tetragonal OsCoSn4 (I422) by HSE → DOS within ~0.2 eV of E_F 0.260 states/eV per atom